{"compound": "diamond cubic Si", "space_group": "Fd-3m", "system": "As on Si's site next to As on Si's site, net spin 0 μB at charge +2 and 1 μB at charge +1", "method": "HISS + one-dimensional multiphonon theory with HSE06 coupling", "remark": "the pair isn't bound at some charges; other routes probably dominate; such values missed their lab check badly, and real capture can be far faster", "σ_p (direct multiphonon, 300 K, q = +1) [cm²]": 1e-24}